{"formula": "GaN2Sc", "sg": "P3m1, No. 156", "xc": "DFT (PBE)", "lattice constant a [angstrom]": 3.388, "unit-cell edge length c [angstrom]": 5.302, "mass per unit volume [g cm⁻³]": 4.496, "nearest-neighbor distance averaged over all atoms [angstrom]": 2.006, "shortest interatomic distance d_min [angstrom]": 1.967}
{"formula": "Se3Y2", "sg": "R-3m, No. 166", "xc": "HSE03", "calculated min. direct gap [eV]": 2.747}
{"formula": "Pt4S3SeTe4", "case": "2D form", "xc": "DFT (PBE)", "remark": "doubtful: it includes the strain energy of another functional's geometry", "mixing enthalpy ΔH_mix with respect to PtSeTe and PtSTe in the same 2D structure [meV atom⁻¹]": -1.650}
{"formula": "BiVN2F2", "sg": "Cmmm", "case": "(010) surface, 11.3 Å film", "xc": "DFT-LDA", "remark": "doubtful: it includes the strain energy of another functional's geometry", "surface energy per unit area [J m⁻²]": 0.29}
{"formula": "Cd4SeTe3", "sg": "P-43m, No. 215", "xc": "PET-MAD-S 1.6 (machine-learned potential)", "volume [Å^3/atom]": 33.6}
{"formula": "In", "sg": "Im-3m", "case": "(111) surface, 15.1 Å film", "xc": "r2SCAN meta-GGA", "electron work function [eV]": 3.98, "experiment": "In (I4/mmm): work function = 4.1 eV"}
{"formula": "CHf2N", "sg": "P4/mmm, No. 123", "case": "substitutional Cl impurity at the N site, 1 in 8", "xc": "DFT (PBEsol)", "remark": "doubtful: it includes the strain energy of another functional's geometry", "ΔE_sub [eV]": 4.06}
{"formula": "SSe7Sn4", "sg": "Pm, No. 6", "case": "neutral antisite S on the Se sublattice (site 2 of 7), 24-atom cell", "xc": "HSE06@PBE", "calculated largest gap near EF [eV]": 1.318, "calculated energy separation between the highest filled and lowest empty states [eV]": 1.318}